First-principles data

Crystal; Case; Theory; Remark; Result
hydroxylated α-cristobalite SiO2(101) (single silanols, 4.9 OH/nm²); band of the bend of OH bonded to Hf and Si (one mode per cell) at the reacting site after the step In-O-H* + HfCl4 → In-O-HfCl3* + HCl (earlier: InMe3 binds at O-H and loses Me as CH4, then H2O replaces the grafted group's Me with OH, releasing CH4 (twice)), in-plane cell area of 1.6 nm²; PBEsol; "not checked against measurements; another conformer than in r2SCAN+rVV10; the product may have lower forms; rough, from few k-points"; total in-plane IR intensity per cell (both components added) 89 km/mol
clean 2×1-reconstructed Ge(001) surface; "band of the bend of SiH bonded to two Cl and Ge (the higher in wavenumber of 2 such; one mode per cell) at the reacting site after the step SiH2Cl2(g) → SiHCl2* + H* (at the two atoms of one dimer (bare Ge and bare Ge)), in-plane cell area of 2.6 nm²"; PBEsol; "not checked against measurements; the product may have lower forms"; IIR per cell (E ⊥ surface) 0.0 km/mol
amorphous Si3N4 with 4.3 NH2 and 4.3 NH per nm²; band of the scissor of NH2 bonded to Si (4 modes per cell) at the reacting site before the step N-H* + SiMe3(NMe2) → N-SiMe3* + HNMe2, 1.2 nm² cell; rev-vdW-DF2; "not checked against measurements; one small patch, and a learned potential made the glass"; IIR per cell (E ⊥ surface) 88 km/mol
bare Ru(0001) surface; band of the rock of CH3 bonded to C (4 modes per cell) at the reacting site after the step ZnEt* → Zn* + Et* (earlier: ZnEt2 dissociates at its bond to Et), in-plane cell area of 1.0 nm²; PBEsol; "not checked against measurements; the product may have lower forms"; IIR per cell (E ⊥ surface) 1.2 km/mol
Si(100)-(2×1):H with one H bonded to each Si of every dimer; band of the bend of SiH bonded to three Si (10 modes per cell) at the reacting site before the step Si-H* + Ir(acac)3 → Si-Ir(acac)2* + Hacac, in-plane cell area of 1.2 nm²; PBEsol; not checked against measurements; IIR per cell (E ⊥ surface) 0.7 km/mol
hydroxylated monoclinic HfO2(-111), with 2.3 terminal OH and 2.3 bridging OH per nm²; "band of the bend of OH bonded to Hf and Mo (the higher in wavenumber of 2 such; one mode per cell) at the reacting site after the step O-MoF5* + H2O → O-MoF4(OH)* + HF (earlier: MoF6 binds at O-H and loses F as HF), 1.3 nm² cell"; rev-vdW-DF2; "not checked against measurements; other bonds also changed, which the equation doesn't show; the product may have lower forms"; IIR per cell (E ⊥ surface) 26 km/mol
AlN(10-10) surface with each top-layer Al capped by one NH2 and each top-layer N by one H; "band of the Hf-N stretch of N bonded to two C and Hf (mixed with the rock of CH3 bonded to N; rock of CH3 bonded to C; one mode per cell) at the reacting site after the step N-H* + Hf(NEtMe)4 → N-Hf(NEtMe)3* + HNEtMe, in-plane cell area of 0.9 nm²"; r²SCAN+rVV10; "not checked against measurements; noisy force constants; the product may have lower forms"; IIR per cell (E ⊥ surface) 5.2 km/mol
hydroxylated α-Al2O3(0001), with 15.3 bridging OH per nm²; band of the O-H stretch of weakly hydrogen-bonded OH bonded to two Al (2 modes per cell) at the reacting site before the step O-H* + O-HfCl3* → (O)2HfCl2* + HCl (earlier: HfCl4 binds at O-H and loses Cl as HCl), 1.4 nm² cell; PBEsol; not checked against measurements; IIR per cell (E ⊥ surface) 220 km/mol
InGaZnO4 (amorphous, surface OH: 6.9 nm⁻²); "band of the bend of OH bonded to In and Zn (the lower in wavenumber of 2 such; one mode per cell) at the reacting site before the step O-H* + O-SiH2(NHtBu)* → (O)2SiH2* + tBuNH2 (earlier: SiH2(NHtBu)2 binds at O-H and loses NHtBu as tBuNH2), in-plane cell area of 1.2 nm²"; PBEsol; "not checked against measurements; one small patch, and a learned potential made the glass; less sure, as it couples to atoms that were held"; IIR per cell (E ⊥ surface) 14 km/mol
hydroxylated (001)-oriented monoclinic ZrO2 surface with 7.5 × 10¹⁴ bridging OH/cm²; "band of the bend of OH bonded to two Zr (the 2nd highest in wavenumber of 4 such; 4 modes per cell), in-plane cell area of 1.1 nm²"; r²SCAN+rVV10; not checked against measurements; IIR per cell (E ⊥ surface) 79 km/mol
zincblende ZnS(110) surface with one H2S adsorbed per surface Zn atom and 1/3 of the molecules dissociated to SH + H; "band of the rock of CH3 bonded to Si (mixed with the antisymmetric Si-C stretch of CH3 bonded to Si; the 2nd highest in wavenumber of 3 such; 2 modes per cell) at the reacting site after the step S-H* + SiMe3(NMe2) → S-SiMe3* + HNMe2, in-plane cell area of 1.2 nm²"; rev-vdW-DF2; "not checked against measurements; the product may have lower forms"; IIR per cell (E ⊥ surface) 3.6 km/mol
bare Mo(110) surface; "band of the in-plane vibration of H bonded to three Mo (mixed with the up-and-down vibration of H bonded to three Mo; 2 modes per cell) at the reacting site after the step OH* → O* + H* (earlier: OH is adsorbed alone), in-plane cell area of 1.1 nm²"; PBEsol; "not checked against measurements; the product may have lower forms"; IIR per cell (E ⊥ surface) 0.2 km/mol